DFT results

Ta3W2Cr3N4 (P4mm, #99) by PET-OMat-S (machine-learned potential) => shear modulus (Hill average) 152.6 GPa, Young's modulus (Hill average) 393.0 GPa, elastic constant C11 520.0 GPa, elastic constant C12 299.9 GPa, elastic constant C13 162.7 GPa, elastic constant C33 505.9 GPa
AuCuSn2 (P-3m1, #164) by PBEsol => shear modulus (Hill average) 32.03 GPa, Young's modulus (Hill average) 86.19 GPa, elastic constant C11 123.0 GPa, elastic constant C12 82.91 GPa, elastic constant C13 63.58 GPa, elastic constant C33 173.2 GPa
Ta3V2C5 (Immm, #71) by PET-MAD-S 1.6 (machine-learned potential) => shear modulus (Hill average) 161.2 GPa, Young's modulus (Hill average) 397.2 GPa
PdPtSe4O10 (P-1, #2) by rVV10 => shear modulus (Hill average) 18.56 GPa, Young's modulus (Hill average) 45.67 GPa, highest zone-centre vibration of the computed cell 741.1 cm⁻¹, energy of mixing from PtSe2O5 and PdSe2O5 in the C2/c structure -0.928 meV/atom, Poisson's ratio (Hill average) 0.230
Sr3Ca3Hg4 (Amm2, #38) by PET-OMAD-S (machine-learned potential) => shear modulus (Hill average) 10.70 GPa, Young's modulus (Hill average) 28.44 GPa
Li4BrCl3 (Pm-3m, #221) by PBE => shear modulus (Hill average) 19.40 GPa, Young's modulus (Hill average) 48.28 GPa, energy of mixing from LiCl and LiBr in the Fm-3m structure 11.67 meV/atom, Poisson's ratio (Hill average) 0.244, longitudinal speed of sound in a polycrystal 4.823 km/s, transverse speed of sound in a polycrystal 2.806 km/s
BeGeAs2 (R3m, #160) by SevenNet-l3i5 (machine-learned potential) => shear modulus (Hill average) 29.37 GPa, Young's modulus (Hill average) 77.72 GPa, elastic constant C11 109.8 GPa, elastic constant C12 52.77 GPa, elastic constant C13 48.07 GPa, elastic constant C33 144.7 GPa
Hf2Zr2TiN5 (R-3m, #166) by PET-MAD-S 1.6 (machine-learned potential) => shear modulus (Hill average) 137.0 GPa, Young's modulus (Hill average) 339.6 GPa, elastic constant C11 385.8 GPa, elastic constant C12 112.5 GPa, elastic constant C13 150.0 GPa, elastic constant C33 361.1 GPa
ScNbCo2Sb2 (R3m) by PET-OMat-S (machine-learned potential) => shear modulus (Hill average) 76.22 GPa, Young's modulus (Hill average) 192.6 GPa, elastic constant C11 235.4 GPa, elastic constant C12 83.66 GPa, elastic constant C13 90.36 GPa, elastic constant C33 221.7 GPa
Ta2Ga3 (P4/m, #83) by PET-OMat-S (machine-learned potential) => shear modulus (Hill average) 60.22 GPa, Young's modulus (Hill average) 157.4 GPa, elastic constant C11 216.2 GPa, elastic constant C12 96.96 GPa, elastic constant C13 94.01 GPa, elastic constant C33 220.2 GPa
zinc-blende SiGe (F-43m, #216) by r2SCAN => shear modulus (Hill average) 62.81 GPa, Young's modulus (Hill average) 151.1 GPa, Poisson's ratio (Hill average) 0.203, longitudinal speed of sound in a polycrystal 6.578 km/s, transverse speed of sound in a polycrystal 4.016 km/s, elastic Debye temperature 475.1 K
ZrTiNi8As4 (Cmmm, #65) by PET-OMat-S (machine-learned potential) => shear modulus (Hill average) 60.19 GPa, Young's modulus (Hill average) 161.5 GPa, highest zone-centre vibration of the computed cell 309.2 cm⁻¹, energy of mixing from ZrNi4As2 and TiNi4As2 in the P42/mnm structure -2.114 meV/atom, Poisson's ratio (Hill average) 0.342, longitudinal speed of sound in a polycrystal 5.526 km/s
TaNbP2 (Pc, #7) by PET-OMat-S (machine-learned potential) => shear modulus (Hill average) 112.4 GPa, Young's modulus (Hill average) 283.5 GPa, Poisson's ratio (Hill average) 0.261, longitudinal speed of sound in a polycrystal 6.322 km/s, transverse speed of sound in a polycrystal 3.596 km/s, elastic Debye temperature 472.0 K
Ag2BrCl (P4/mmm, #123) by PET-OMAD-S (machine-learned potential) => shear modulus (Hill average) 8.93 GPa, Young's modulus (Hill average) 25.34 GPa, energy of mixing from AgBr and AgCl in the Fm-3m structure 5.645 meV/atom, Poisson's ratio (Hill average) 0.418, longitudinal speed of sound in a polycrystal 3.161 km/s, transverse speed of sound in a polycrystal 1.184 km/s
Sn2Si6GeC7 (Imm2, #44) by MACE-MPA-0 (machine-learned potential) => shear modulus (Hill average) 62.33 GPa, Young's modulus (Hill average) 162.1 GPa, highest zone-centre vibration of the computed cell 698.9 cm⁻¹, energy of mixing from SnSi3Ge4 and SnSi3C4 in the Amm2 structure 252.0 meV/atom
CdAsP (I212121) by PBEsol => shear modulus (Hill average) 23.99 GPa, Young's modulus (Hill average) 61.74 GPa, energy of mixing from CdAs2 and CdP2 in the I4122 structure 19.94 meV/atom, Poisson's ratio (Hill average) 0.287, longitudinal speed of sound in a polycrystal 3.912 km/s, transverse speed of sound in a polycrystal 2.139 km/s